First-principles data

r²SCAN run on Ba3Ga4O9 (space group P-1), (100) facet finished: adsorption energy E_ads of NH3 on a surface metal or metalloid cation = -0.92 eV
r2SCAN+U run on Cu3Co3Te2O12 (space group I213), (100) facet finished: adsorption energy E_ads of NH3 on a surface metal or metalloid cation = -1.75 eV